Computed values

Q: What does DFT-PBE give for cristobalite-like GeSe2 [I-42d, No. 122]?
A: The hole mass (harmonic mean over directions) is 0.484 m_e.

Task: estimate the PW91 result for GaSc2Y3N6 [P3m1, No. 156] (under biaxial strain of +1.6% in the (11-20) plane).
Answer: hole mass (harmonic mean over directions) 0.671 m_e

Task: estimate the WC result for ordered Ga0.75In0.25N [Cm, No. 8].
Answer: hole mass (harmonic mean over directions) 0.328 m_e

Task: estimate the DFT-PBEsol result for ordered Mg0.5Zn0.5Se [Cm, No. 8] ([001] axis strained uniaxially by +2.4%).
Answer: hole mass (harmonic mean over directions) 0.350 m_e, energy relative to the unstrained cell 2.327 meV/atom and uniaxial stress, positive in tension 1.340 GPa

Task: estimate the optB88-vdW result for ordered Mg0.2Cd0.4Zn0.4S [R3m, No. 160].
Answer: hole mass (harmonic mean over directions) 0.486 m_e

Task: estimate the WC result for GaBP2 [R3m].
Answer: hole mass (harmonic mean over directions) 0.258 m_e

Q: What does revPBE+D3(BJ) give for SnPbPAs [R3m, No. 160]?
A: The hole mass (harmonic mean over directions) is 0.396 m_e.

Task: estimate the WC result for VTa3Se10 [Amm2, No. 38] (remark: doubtful: the gap is so narrow that the bands may be inverted).
Answer: hole mass (harmonic mean over directions) 0.726 m_e

Q: What does DFT-PBE give for SnGeSiS6 [Cc, No. 9] (at a pressure of 3 GPa) (remark: doubtful)?
A: The hole mass (harmonic mean over directions) is 0.992 m_e.

Task: estimate the GFN1-xTB (tight binding) result for a sheet of WSSe (both in-plane lattice constants changed by +0.8%) (remark: doubtful).
Answer: hole mass (harmonic mean over directions) 0.761 m_e

Task: estimate the PW91 result for Sr2TiSnO6 [Pmm2] (at 5 GPa) (remark: doubtful).
Answer: hole mass (harmonic mean over directions) 1.091 m_e

Task: estimate the WC result for AlInO3 [R-3, No. 148].
Answer: hole mass (harmonic mean over directions) 1.871 m_e

Task: estimate the DFT-PBEsol result for HfGeO4 [P321] (at 0.5 GPa) (remark: doubtful).
Answer: hole mass (harmonic mean over directions) 3.525 m_e

Q: What does DFT-r2SCAN give for ordered AlP0.2As0.4Sb0.4 [Cm, No. 8] ([001] axis strained uniaxially by +1.2%) (remark: doubtful)?
A: The hole mass (harmonic mean over directions) is 0.346 m_e.

Q: What does r2SCAN+rVV10 give for ordered Si0.75Ge0.25O2 [Pmmm, No. 47]?
A: The hole mass (harmonic mean over directions) is 1.261 m_e.

Q: What does DFT-PBEsol give for Al2GaSc2As5 [Imm2, No. 44]?
A: The hole mass (harmonic mean over directions) is 0.399 m_e.

Q: What does DFT-r2SCAN give for ordered CuAl0.5In0.5Te2 [I-4, No. 82]?
A: The hole mass (harmonic mean over directions) is 0.227 m_e.

Task: estimate the PBE+D3 result for InAlN2 [Cm] (+2.4% uniaxial strain along [010]).
Answer: hole mass (harmonic mean over directions) 0.450 m_e

Q: What does PBE+D3(BJ) give for anti-Ruddlesden-Popper Ca4Sb2O?
A: The hole mass (harmonic mean over directions) is 0.244 m_e.

Task: estimate the DFT-r2SCAN result for ordered Mg0.5Zn0.5Al2O4 [Cm, No. 8] (under biaxial strain of +0.75% in the (001) plane) (remark: doubtful).
Answer: hole mass (harmonic mean over directions) 5.180 m_e

Q: What does DFT-r2SCAN give for GaIn2P2Sb [P3m1, No. 156]?
A: The hole mass (harmonic mean over directions) is 0.114 m_e, the shear modulus (Hill average) is 34.60 GPa, the Young's modulus (Hill average) is 87.70 GPa, the elastic constant C11 is 117.1 GPa and the elastic constant C12 is 39.67 GPa.

Q: What does DFT-r2SCAN give for ZnRbCO3F [P-6m2, No. 187] (remark: doubtful)?
A: The hole mass (harmonic mean over directions) is 2.405 m_e.

Q: What does DFT (LDA) give for Ba2OTe [R-3m]?
A: The hole mass (harmonic mean over directions) is 0.466 m_e.

Task: estimate the GFN1-xTB (tight binding) result for a sheet of ordered WS1.5Se0.5 (both in-plane lattice constants changed by +2%).
Answer: hole mass (harmonic mean over directions) 1.026 m_e, energy relative to the unstrained cell 9.732 meV/atom and mean in-plane stress, positive in tension 2.500 N/m